First-principles data

- Si2Cl6 on the Si-terminated tetragonal MoSi2(112) surface at an initial Br coverage of 4.8 atoms/nm², lateral cell area: 1.24 nm²: r²SCAN+rVV10//rev-vdW-DF2 (remark: the same calculation in rev-vdW-DF2 missed its lab check on clean surfaces) adsorption energy (negative values indicate binding) -0.42 eV, adsorption energy penalty vs. the clean surface (positive = weaker binding) 0.17 eV
- SiMe3(NMe2) adsorbed on bare tetragonal W2N(001), of the β-Mo2N type, non-dissociative adsorption, θ = 0.68 nm⁻²: vdW-DF2 (remark: the same calculation in r2SCAN+rVV10 missed its lab check; the surface is metastable, as it has a lower form; at best metastable, as a reacted form is lower in r2SCAN+rVV10) E_ads (negative for stable adsorption) -1.00 eV
- WCl5 on the fully Si–H terminated Si(110) surface, non-dissociative adsorption, θ = 0.80 nm⁻²: r²SCAN+rVV10 (remark: not checked against measurements) E_ads (negative for stable adsorption) -0.44 eV
- CH3 adsorbed on Al-terminated θ-CuAl2(001) precovered with 1.1 iPr-amd per nm², 1.83 nm² cell, iPr-amd: N,N'-diisopropylacetamidinate: RPBE//rev-vdW-DF2 (remark: the same calculation in rev-vdW-DF2 missed its lab check on clean surfaces) adsorption energy (negative values indicate binding) -1.95 eV
- adsorbed ScBr3 on Al3Sc(111) (mixed Al/Sc termination, CH3 precoverage 8.6 nm⁻²), lateral cell area: 1.16 nm²: rev-vdW-DF2 (remark: this method missed its lab check on clean surfaces; the layer rearranges into a higher form than its reference, and a lower one may exist) adsorption energy (negative values indicate binding) -1.52 eV
- Al(CH3)2Br adsorbed on Al-terminated D023-ZrAl3(110): optB88-vdW//rev-vdW-DF2 (remark: the same calculation in rev-vdW-DF2 missed its lab check; some starts fell apart, so it may be short-lived) adsorption energy (negative values indicate binding) -1.48 eV, formation energy referenced to solid Al and gas-phase HBr, CH4 and H2 -1.54 eV
- adsorbed Ti(C6H6)2 on the silicon-terminated (111) surface of C54-phase TiSi2 already bearing 13.2 hydrogen adatoms per square nanometer, lateral cell area: 1.82 nm²: optB88-vdW//rev-vdW-DF2 (remark: the same calculation in rev-vdW-DF2 missed its lab check on clean surfaces; the surface itself rearranges; the layer rearranges into a lower form than its reference; the layer has a lower arrangement that the search missed; the search may have missed a lower arrangement of the layer; may include a further rebuilding of the surface) adsorption energy (negative values indicate binding) -0.94 eV
- IrCl3 adsorbed on Zn-precovered Ir(111) with 15.5 Zn atoms per nm², lateral cell area: 1.03 nm²: r²SCAN+rVV10//rev-vdW-DF2 (remark: the same calculation in rev-vdW-DF2 missed its lab check on clean surfaces; it may split as it lands) adsorption energy (negative values indicate binding) -4.14 eV, adsorption energy penalty vs. the clean surface (positive = weaker binding) 0.85 eV
- atomic Cl adsorbed on Si-terminated tetragonal WSi2(112) precovered with 12.9 O per nm², 1.24 nm² cell: rev-vdW-DF2 (remark: this method missed its lab check on clean surfaces; the surface itself rearranges; may include a further rebuilding of the surface) adsorption energy (negative values indicate binding) -3.70 eV, adsorption energy penalty vs. the clean surface (positive = weaker binding) 0.12 eV
- Ru(Me-amd)2(CO)2 adsorbed on Al-terminated RuAl(100) precovered with 2.5 CH3 per nm², 1.61 nm² cell, Me-amd: N,N'-dimethylacetamidinate: r²SCAN+rVV10//rev-vdW-DF2 (remark: the same calculation in rev-vdW-DF2 missed its lab check on clean surfaces) adsorption energy (negative values indicate binding) -2.94 eV, adsorption energy penalty vs. the clean surface (positive = weaker binding) -0.71 eV
- SiCl4 adsorbed on a Co/Si-terminated CoSi(100) slab already carrying 0.6 iPr-dad per nm², 1.56 nm² cell, iPr-dad: 1,4-diisopropyl-1,4-diazabutadiene: rev-vdW-DF2 (remark: this method missed its lab check on clean surfaces) adsorption energy (negative values indicate binding) -0.69 eV
- I* on O-precovered, Al/Rh-terminated RhAl(110) (8.9 O/nm²), lateral cell area: 1.01 nm²: rev-vdW-DF2 (remark: this method missed its lab check on clean surfaces; the surface itself rearranges; may include a further rebuilding of the surface) adsorption energy (negative values indicate binding) -2.43 eV, adsorption energy penalty vs. the clean surface (positive = weaker binding) 0.70 eV
- CH3CH2I adsorbed on Br-precovered Mo(110) with 5.3 Br atoms per nm², lateral cell area: 1.12 nm²: r²SCAN+rVV10//rev-vdW-DF2 (remark: the same calculation in rev-vdW-DF2 missed its lab check on clean surfaces) adsorption energy (negative values indicate binding) -1.05 eV, adsorption energy penalty vs. the clean surface (positive = weaker binding) 0.50 eV
- SiH(NMe2)3 adsorbed on 4H-SiC(0001), with one H on each top Si atom, non-dissociative adsorption, θ = 1.02 nm⁻²: r²SCAN+rVV10 (remark: not checked against measurements) E_ads (negative for stable adsorption) -0.46 eV
- CH3OH adsorbed on Rh(211) precovered with 1.7 hfac per nm², 1.78 nm² cell, hfac: hexafluoroacetylacetonate: r²SCAN+rVV10//rev-vdW-DF2 (remark: the same calculation in rev-vdW-DF2 missed its lab check on clean surfaces; the layer has a lower arrangement that the search missed; the search may have missed a lower arrangement of the layer; the slab's lower magnetic state isn't used) adsorption energy (negative values indicate binding) -1.39 eV
- HfF4 on Hf/N-terminated HfN(100): r²SCAN+rVV10//rev-vdW-DF2 (remark: the same calculation in rev-vdW-DF2 missed its lab check) adsorption energy (negative values indicate binding) -3.99 eV, energy of formation from Hf(s), HF(g) and H2(g) -10.60 eV
- SiCl3N(C(CH3)(NCH3))(CH3) on the NiSi(010) surface terminated by both Ni and Si (axes b < a < c): optB88-vdW//rev-vdW-DF2 (remark: the same calculation in rev-vdW-DF2 missed its lab check; a lower, chelated state may have been missed) adsorption energy (negative values indicate binding) -1.76 eV, ΔE_f (references: CH4(g), NH3(g), SiH4(g), HCl(g), H2(g)) -0.45 eV
- cyclo-[CH(SiH3)CHCHCHCH] on Si-terminated Mo5Si3(110): rev-vdW-DF2 (remark: this method missed its lab check; some starts fell apart, so it may be short-lived) adsorption energy (negative values indicate binding) -1.77 eV, formation energy E_f with respect to gaseous SiH4, CH4 and H2 4.22 eV
- O3 adsorbed on Ru(0001) precovered with 1.3 dmpd per nm², 1.59 nm² cell, dmpd: 2,4-dimethylpentadienyl: optB88-vdW//rev-vdW-DF2 (remark: the same calculation in rev-vdW-DF2 missed its lab check on clean surfaces; includes a transfer of charge that depends on the cell, and is probably overstated; an adsorbed state may be short-lived; only a state on top of the layer, and a chemisorbed one may have been missed; it may split as it lands) adsorption energy (negative values indicate binding) -1.02 eV
- Zr(NMe2)4 adsorbed on bare bixbyite In2O3(111), non-dissociative adsorption, θ = 0.56 nm⁻²: RPBE-D3//r²SCAN+rVV10 (remark: not checked against measurements) E_ads (negative for stable adsorption) -2.62 eV
- hexafluoroacetylacetone (enol) adsorbed on amorphous HfO2 with 6.7 F per nm², non-dissociative adsorption, θ = 0.84 nm⁻²: ωB97M-V//r²SCAN+rVV10 (remark: not checked against measurements; one small patch, and a learned potential made the glass; the surface is metastable, as it has a lower form; a bond of the surface opens) E_ads (negative for stable adsorption) -1.69 eV
- AsH3 on the fluorinated rutile TiO2(110) surface carrying 5.2 terminal and 5.2 bridging F atoms per nm², non-dissociative adsorption, θ = 0.87 nm⁻²: rev-vdW-DF2//r²SCAN+rVV10 (remark: not checked against measurements; depends on the slab's thickness; the surface is metastable, as it has a lower form) E_ads (negative for stable adsorption) -0.16 eV
- SiBr2I2 adsorbed on a Si-terminated ZrSi2(021) slab (axes c < a < b): RPBE//rev-vdW-DF2 (remark: the same calculation in rev-vdW-DF2 missed its lab check; some starts fell apart, so it may be short-lived) adsorption energy (negative values indicate binding) 0.13 eV, formation energy referenced to gas-phase HBr, SiH4, HI and H2 -2.34 eV
- PH3 adsorbed on a bare TiC(100) slab, non-dissociative adsorption, θ = 0.82 nm⁻²: r²SCAN+rVV10 (remark: this method missed its lab check; at best metastable, as a reacted form is lower in r2SCAN+rVV10) E_ads (negative for stable adsorption) -0.70 eV